Calculated properties

With HSE, we obtain for Ca incorporated on the Zr sublattice (CaZr) in monoclinic zirconium dioxide (overall spin moment 1 μB when the defect charge is -1, 0 μB when it is -2) (remark: one charge is never the lowest (negative U); from an extrapolated curve; such values missed their lab check) a Franck–Condon relaxation energy in charge state -1 after a vertical transition from charge state -2 of 1.18 eV and a Huang–Rhys factor for lattice relaxation after the charge-state change -2 → -1, evaluated in charge state -1 of 28.

Calculations on O-substituted wurtzite Al<sub>0.67</sub>Sc<sub>0.33</sub>N (anion-site fraction 12.5%) with compensating cation vacancies (cation-site fraction 4.17%) (cell relaxed to zero stress, single Al<sub>30</sub>Sc<sub>16</sub>N<sub>42</sub>O<sub>6</sub> SQS, all units switched together via the layered hexagonal phase) with r²SCAN (remark: not checked against measurements) yield an energy barrier to polarisation reversal, ΔE<sub>b</sub> of 105.3 meV per formula unit and an energy offset of the reversed-polarization state from the starting state, without dopant migration of 21.1 meV per formula unit.

With r2SCAN-D4/SMD//B3LYP-D4, we obtain for Si–N bond scission by water in the aqueous phase for silicon oxynitride modeled as the Si(OSiH<sub>3</sub>)<sub>2</sub>(OH)-NHSiH<sub>3</sub> cluster (+3 explicit H2O, pure H2O, associative, not the lowest path found) (remark: this method missed its lab check; ωB97M-V's Si-N barriers are far below those from measured etch rates) a Gibbs free energy of activation ΔG‡ at 25 °C for the greatest climb from the reactants or any previously reached minimum of 67.8 kJ mol⁻¹.

Calculations on the reaction Ir(CH2CHCHCH2)Cp(g) + 2 HCHO(g) → Ir(s) + 9/2 C2H2(g) + 2 CO(g) + 3 H2(g) with RPBE//rev-vdW-DF2 (remark: this method missed its lab check, putting depositions too far uphill) yield a reaction energy from total electronic energies of 8.89 eV, a thermodynamic driving force as ΔG of reaction at 200 °C, each gas at 1 bar of 3.31 eV, a thermodynamic driving force as ΔG of reaction at 300 °C, each gas at 1 bar of 2.33 eV and a thermodynamic driving force as ΔG of reaction at 400 °C, each gas at 1 bar of 1.35 eV.

Calculations on Ir(CH<sub>2</sub>CHCH<sub>2</sub>)(CO)<sub>2</sub>* → Ir(CH<sub>2</sub>CHCH<sub>2</sub>)(CO)* + CO* on Si-terminated IrSi(011) (b < a < c) with harmonic transition-state theory on RPBE//rev-vdW-DF2 (remark: the barrier may be too low, as DFT didn't follow the whole path) yield a log10 of the forward rate constant in s⁻¹ at 200 °C of 7.4, a log10 of the forward rate constant in s⁻¹ at 300 °C of 8.3, a log10 of the forward rate constant in s⁻¹ at 400 °C of 8.9 and a 300 °C reverse rate constant per site at unit coverages, log10(k/s⁻¹) of 5.4.

Calculations on the O-transfer channel of the gas-phase WO<sub>2</sub>Cl<sub>2</sub> + CO reaction leading to WOCl<sub>2</sub> + CO<sub>2</sub> with transition-state theory with Eckart tunneling on r2SCAN-D4//ωB97X-D3(BJ) (remark: the same calculation in ωB97M-V missed its lab check on rates; needs a change of spin, so may be far slower; strong spin-orbit coupling is left out) yield a log10 of the high-pressure-limit rate constant (cm³ molecule⁻¹ s⁻¹) for the singlet pathway at 100 °C of -25.6, a log10 of the high-pressure-limit rate constant (cm³ molecule⁻¹ s⁻¹) for the singlet pathway at 200 °C of -22.5, a log10 of the high-pressure-limit rate constant (cm³ molecule⁻¹ s⁻¹) for the singlet pathway at 300 °C of -20.8 and a log10 of the high-pressure-limit rate constant (cm³ molecule⁻¹ s⁻¹) for the singlet pathway at 400 °C of -19.7.

Calculations on an In atom (neighbours O at 2.06, 2.09, 2.09, 2.11 and 2.17 Å; nearest metal Ga at 2.99 Å; 3.77 Å from the defect) at interstitial H (charge 0; as H on metal; nearest metals Zn at 1.7 Å, Zn at 1.8 Å, In at 2.9 Å, In at 3.3 Å and In at 3.5 Å) in In-Ga-Zn oxide (amorphous, 2:1:2 metal atomic ratio) with LAK on r2SCAN geometries (remark: a learned potential made the glass; the structure isn't a minimum in HSE06; the isotropic part lacks core polarization; this form is never the stable one in HSE06) yield an A<sub>iso</sub>(¹¹⁵In) of -74.3 MHz, a ¹¹⁵In hyperfine interaction along the principal axis of weakest coupling of -70.2 MHz, a ¹¹⁵In hyperfine interaction along the principal axis of second-strongest coupling of -74.9 MHz and a largest-magnitude eigenvalue of the In-115 hyperfine matrix of -77.9 MHz.

With RPBE, we obtain for Ga2O3 (space group C2/m) (β-gallia-type structure, axes b < c < a, β = 104°, in shear on (100) along [011], other stresses relaxed) a true shear stress τ at γ = 19.2% of 13.1 GPa.

With harmonic transition-state theory on rev-vdW-DF2, we obtain for the reaction Al(CH3)2Cl* → Al(CH3)Cl* + CH3* on Al-terminated Al3Ta(110) (remark: this method missed its lab check on barriers; the saddle has no imaginary mode on a rigid slab) a log10 of the forward rate constant in s⁻¹ at 200 °C of 8.8, a log10 of the forward rate constant in s⁻¹ at 300 °C of 9.6, a log10 of the forward rate constant in s⁻¹ at 400 °C of 10.1, a 300 °C reverse rate constant per site at unit coverages, log10(k/s⁻¹) of 10.2 and a common logarithm of the reaction probability per molecule striking the surface from the gas at 300 °C of 0.0.

Calculations on the gas-phase reaction W(OEt)6 → W(OH)(OEt)5 + C2H4 with transition-state theory on PBE0-D3(BJ) (remark: not checked against measurements) yield a log10(k∞/s⁻¹) at 200 °C of -14.8, a log10(k∞/s⁻¹) at 300 °C of -9.8 and a log10(k∞/s⁻¹) at 400 °C of -6.3.

Calculations on Al(Me-amd)(C2H5)2 adsorbed on Al/Ni-terminated NiAl(110) (Me-amd: N,N'-dimethylacetamidinate) with optB88-vdW//rev-vdW-DF2 (remark: the same calculation in rev-vdW-DF2 missed its lab check) yield an adsorption energy E<sub>ads</sub> (negative = bound) of -1.56 eV and a formation energy referenced to solid Al and gas-phase CH<sub>4</sub>, NH<sub>3</sub> and H<sub>2</sub> of 4.25 eV.

Calculations on polar orthorhombic (Pca21) Hf0.5Zr0.5O2 with Ti on 6.25% of the cation sites ((001) film at -3% biaxial strain, one quasi-random Hf15Zr15Ti2O64 cell, single domain, axis 1 the long one and 3 along the polarization as counted from fluorite) with LDA (remark: not checked against measurements) yield a C44 of 93 GPa, a C55 of 111 GPa and a C66 of 162 GPa.

Calculations on O-vacancy defect near the interface of an amorphous Al<sub>2</sub>O<sub>3</sub> film on amorphous InGaZnO<sub>4</sub> (a-InGaZnO<sub>4</sub> side, 1.6 Å from interface 2, local coordination 2 In + 2 Zn) with HSE (remark: one site in one model; one charge is only metastable; the glass itself may hold the carrier; includes a wider rearrangement of the stack; not converged with the cell's size; a lower structure may be missing; this method missed its lab check; includes rebonding) yield a vertical CTL (+1 → +2) referenced to the VBM of a-InGaZnO<sub>4</sub> of 1.42 eV, a structural relaxation energy after vertical charging, q = +1 to q = +2 of 1.88 eV and a mass-weighted displacement ΔQ between charge states +2 and +1 of 13.0 amu^½ Å.

Calculations on a Zn atom (bonded to 5 O; 3.56 Å from the defect) at an O vacancy (charge 0; the missing O was bonded to 2 Ga and 2 Zn; nearest metals Ga at 1.5 Å, Ga at 1.7 Å, Zn at 2.5 Å, Zn at 2.6 Å and Ga at 3.3 Å) in amorphous GaZnO_x (Ga/Zn = 5/1) with r²SCAN (remark: such values missed their lab check; a learned potential made the glass) yield a ⁶⁷Zn quadrupolar coupling constant C_Q of 23.3 MHz and an electric field gradient asymmetry parameter of 0.77.

With vdW-DF2, we obtain for (benzene)(1,3-cyclohexadiene)ruthenium adsorbed on TiN(111), with a full layer of O in the places of the next N (molecular adsorption, coverage 1.08 nm⁻²) (remark: an idealized termination; a bond of the surface opens) a minimum Ru-Ti distance between adsorbate Ru and surface Ti of 2.85 Å.

With r²SCAN, we obtain for an O atom (bonded to 4 In; 2.64 Å from the defect) at an O vacancy holding one H (charge +1; as H on metal; the missing O was bonded to 3 In and 1 Ga; nearest metals In at 2.0 Å, In at 2.2 Å, In at 2.3 Å, Ga at 2.9 Å and In at 3.7 Å) in amorphous InGaO_x (In/Ga = 3/1) (remark: not checked against measurements; a learned potential made the glass; without the cell's charged background, about 0.2 eV higher per unit of positive charge; with the core hole its sign may differ) an O 1s binding energy shift without final-state effects, relative to the O average in the defect-free film of 0.28 eV and a change in the atom's initial-state O 1s binding energy on introducing the defect of 0.24 eV.

Calculations on the gas-phase dissociation ZnH(vinyl) → ZnH + C2H3 with CCSD(T)//ωB97X-D3(BJ) (remark: not checked against measurements) yield a bond cleavage energy at 0 K of 3.59 eV.

Calculations on an extra Cs atom in amorphous Al2O3 (charge +1, Fermi level at mid-gap, mean over cells' lowest sites) with HSE06 on r2SCAN geometries (remark: not checked against measurements; a learned potential made the glass; the glass settled further in some cells) yield an insertion energy relative to an isolated Cs atom of -0.89 eV.

Calculations on a W interstitial defect (W<sub>i</sub>) in gallium(III) nitride (GaN) (overall spin moment 1 μB when the defect charge is +1, 0 μB when it is 0) with HSE (remark: the same atoms are lower as another defect) yield an ε(+/0) − E<sub>v</sub> of 2.76 eV and an E<sub>c</sub> − ε(+/0) of 0.45 eV.

Calculations on orthorhombic intermetallic NbPd<sub>2</sub> (space group Immm, No. 71) (r²SCAN geometry, a < b < c setting) with r²SCAN yield an areal ballistic conductance for transport normal to the (001) plane of 0.592 ×10¹⁵ S/m², an areal ballistic conductance for transport normal to the (100) plane of 1.06 ×10¹⁵ S/m², an areal ballistic conductance for transport normal to the (010) plane of 0.920 ×10¹⁵ S/m², an areal ballistic conductance for transport normal to the (110) plane of 1.03 ×10¹⁵ S/m², an areal ballistic conductance for transport normal to the (101) plane of 1.04 ×10¹⁵ S/m² and an areal ballistic conductance for transport normal to the (011) plane of 0.871 ×10¹⁵ S/m².

Calculations on a F interstitial defect (F<sub>i</sub>) in ferroelectric lithium tantalate (space group R3c, No. 161) with r²SCAN yield a shortest F–Li bond length, q = -1 of 1.81 Å.

Calculations on the aqueous cleavage of the Si-O bond of SiH3-OSiH3 (a cluster model of hydrogen silsesquioxane) by F⁻ (3 further explicit waters, etchant at 1 mol/L, associative path) with PBE0-D3(BJ)/SMD//B3LYP-D4 (remark: this method missed its lab check; no saddle was found, so a constrained structure stands in for it) yield a Gibbs energy of activation Δ‡G for TS1 measured from the isolated reactants (formation of the Si-F bond, 25 °C) of 56.8 kJ mol⁻¹ and a Gibbs energy of the Si–O cleavage transition state (TS2) at 25 °C measured from the reactants at infinite separation of 66.7 kJ mol⁻¹.

With r2SCAN+rVV10, we obtain for adsorbed HCl on bare Cu(110) (molecular adsorption, coverage 0.93 nm⁻²) (remark: this method missed its lab check; at best metastable, as a reacted form is lower in r2SCAN+rVV10) an adsorption energy (negative if bound) of -0.42 eV.

Calculations on the etch step *ReF2 + *F → ReF3(g) (the Re is an adatom, and takes F from the terrace) on Re(0001) with 3.8 F per nm² on its terrace (1.05 nm² cell) with r2SCAN+rVV10 (remark: not checked against measurements; the open-shell product is less sure) yield a reaction energy with the separated products as the final state of 5.17 eV.